monoclinic In2Te4S (C2/m, #12) by HSE06+D3 -> mass density 5.590 g cm⁻³, mean nearest-neighbour (NN) spacing 2.757 Å, unit-cell parameter a 13.69 Å, lattice constant b 4.123 Å, length of lattice vector c 9.764 Å, conventional unit-cell parameter β 123.6 °
orthorhombic Pd3Cu2Au3 intermetallic (Amm2, #38) by r²SCAN -> mass density 14.21 g cm⁻³, mean nearest-neighbour (NN) spacing 2.699 Å, unit-cell parameter a 3.954 Å, lattice constant b 7.731 Å, length of lattice vector c 7.932 Å, average bond length from Cu to its 12 closest atoms 2.761 Å
monoclinic Ga8Al2N4As5P (Pm, #6) by r²SCAN -> mass density 5.036 g cm⁻³, mean nearest-neighbour (NN) spacing 2.133 Å, unit-cell parameter a 6.380 Å, lattice constant b 3.676 Å, length of lattice vector c 15.24 Å, conventional unit-cell parameter β 98.04 °
monoclinic In2TeSe (P2/m, #10) by r2SCAN+D3(BJ) -> mass density 5.483 g cm⁻³, mean nearest-neighbour (NN) spacing 2.701 Å, unit-cell parameter a 7.200 Å, lattice constant b 4.190 Å, length of lattice vector c 9.014 Å, conventional unit-cell parameter β 103.7 °